First-principles data

formula & space group & method & result \\
\hline
Ag$_{2}$FeS$_{4}$Si & Pmn2$_{1}$ & r2SCAN & absorption length at 30.4 nm (TDDFT) 33.0 nm; absorption length at 58.4 nm (TDDFT) 14.6 nm; 30.4 nm reflectivity calculated with time-dependent DFT 0.30 %; 58.4 nm reflectivity calculated with time-dependent DFT 7.3 % \\
Y3U2Ru4 & C2/m & r2SCAN & absorption length at 30.4 nm (TDDFT) 13.4 nm; absorption length at 58.4 nm (TDDFT) 14.1 nm; 30.4 nm reflectivity calculated with time-dependent DFT 2.22 %; 58.4 nm reflectivity calculated with time-dependent DFT 3.13 % \\
periclase (MgO) & - & r2SCAN & absorption length at 30.4 nm (TDDFT) 23.1 nm; absorption length at 58.4 nm (TDDFT) 7.0 nm; 30.4 nm reflectivity calculated with time-dependent DFT 0.59 %; 58.4 nm reflectivity calculated with time-dependent DFT 21.6 % \\
Al$_{2}$CS & I$\bar{4}$2d & r2SCAN & absorption length at 30.4 nm (TDDFT) 119.0 nm; absorption length at 58.4 nm (TDDFT) 25.8 nm; 30.4 nm reflectivity calculated with time-dependent DFT 0.34 %; 58.4 nm reflectivity calculated with time-dependent DFT 10.3 % \\
9M-BaIrO$_{3}$ & - & r2SCAN & absorption length at 30.4 nm (TDDFT) 16.2 nm; absorption length at 58.4 nm (TDDFT) 4.8 nm; 30.4 nm reflectivity calculated with time-dependent DFT 1.87 %; 58.4 nm reflectivity calculated with time-dependent DFT 16.4 % \\
α-rhombohedral B & - & r2SCAN & absorption length at 30.4 nm (TDDFT) 60.3 nm; absorption length at 58.4 nm (TDDFT) 7.0 nm; 30.4 nm reflectivity calculated with time-dependent DFT 1.29 %; 58.4 nm reflectivity calculated with time-dependent DFT 33.0 % \\
AlFe$_{4}$Ge & C2/m & r2SCAN & absorption length at 30.4 nm (TDDFT) 25.4 nm; absorption length at 58.4 nm (TDDFT) 12.4 nm; 30.4 nm reflectivity calculated with time-dependent DFT 0.50 %; 58.4 nm reflectivity calculated with time-dependent DFT 13.4 % \\
α-Gd$_{2}$Mo$_{3}$O$_{12}$ & - & r2SCAN & absorption length at 30.4 nm (TDDFT) 15.2 nm; absorption length at 58.4 nm (TDDFT) 10.2 nm; 30.4 nm reflectivity calculated with time-dependent DFT 0.94 %; 58.4 nm reflectivity calculated with time-dependent DFT 4.93 % \\
Tm2Ir9B6 & P6/mmm & r2SCAN & absorption length at 30.4 nm (TDDFT) 12.1 nm; absorption length at 58.4 nm (TDDFT) 5.9 nm; 30.4 nm reflectivity calculated with time-dependent DFT 2.58 %; 58.4 nm reflectivity calculated with time-dependent DFT 20.2 % \\
PRu$_{3}$U$_{2}$ & R$\bar{3}$m & r2SCAN & absorption length at 30.4 nm (TDDFT) 16.1 nm; absorption length at 58.4 nm (TDDFT) 6.0 nm; 30.4 nm reflectivity calculated with time-dependent DFT 2.02 %; 58.4 nm reflectivity calculated with time-dependent DFT 15.9 % \\
Ca2Ir2O7 & Fd-3m & r2SCAN & absorption length at 30.4 nm (TDDFT) 14.2 nm; absorption length at 58.4 nm (TDDFT) 8.9 nm; 30.4 nm reflectivity calculated with time-dependent DFT 2.35 %; 58.4 nm reflectivity calculated with time-dependent DFT 6.2 % \\
NaFe$_{2}$Mo$_{2}$O$_{8}$(OH)·H$_{2}$O & Cm & r2SCAN & absorption length at 30.4 nm (TDDFT) 17.5 nm; absorption length at 58.4 nm (TDDFT) 9.9 nm; 30.4 nm reflectivity calculated with time-dependent DFT 0.55 %; 58.4 nm reflectivity calculated with time-dependent DFT 5.9 % \\
GdRh & Pm$\bar{3}$m & r2SCAN & absorption length at 30.4 nm (TDDFT) 17.8 nm; absorption length at 58.4 nm (TDDFT) 13.9 nm; 30.4 nm reflectivity calculated with time-dependent DFT 1.54 %; 58.4 nm reflectivity calculated with time-dependent DFT 2.7 % \\
B$_{3}$FeRh$_{6}$ & Cm & r2SCAN & absorption length at 30.4 nm (TDDFT) 12.9 nm; absorption length at 58.4 nm (TDDFT) 5.2 nm; 30.4 nm reflectivity calculated with time-dependent DFT 1.67 %; 58.4 nm reflectivity calculated with time-dependent DFT 22.08 % \\
MnSe$_{7}$Y$_{4}$ & Cm & r2SCAN & absorption length at 30.4 nm (TDDFT) 30.1 nm; absorption length at 58.4 nm (TDDFT) 27.1 nm; 30.4 nm reflectivity calculated with time-dependent DFT 0.78 %; 58.4 nm reflectivity calculated with time-dependent DFT 3.9 % \\
AlDyMg & P$\bar{6}$2m & r2SCAN & absorption length at 30.4 nm (TDDFT) 23.4 nm; absorption length at 58.4 nm (TDDFT) 395.5 nm; 30.4 nm reflectivity calculated with time-dependent DFT 0.77 %; 58.4 nm reflectivity calculated with time-dependent DFT 0.30 %; attenuation length at λ = 30.4 nm normalized to its value at λ = 58.4 nm 0.059 \\